DFT results

- AuPbSeF [P4/nmm]: vdW-DF3-opt1 bulk modulus K 73 GPa
- cubic Fe₁₂NiPd₃ [Pm3̄m]: EAM (force field) bulk modulus K 177 GPa
- orthorhombic NaEuAg₂Cu₂Ge₄ [C222]: SevenNet-0 (machine-learned potential) bulk modulus K 65 GPa
- tetragonal Lu₂NiGa [P4/mmm]: MACE-MPA-0 (machine-learned potential) bulk modulus K 85 GPa
- tetragonal VNi₂Ga [P4/mmm]: GGA-PBEsol bulk modulus K 199 GPa
- tetragonal Sc₆Cu₂ZnAg₃ [I4mm]: SevenNet-l3i5 (machine-learned potential) bulk modulus K 77 GPa
- tetragonal NiAl₇ [I4/mmm]: GGA-PBEsol bulk modulus K 100 GPa
- monoclinic Ca₅Mg [C2/m]: r2SCAN meta-GGA bulk modulus K 19 GPa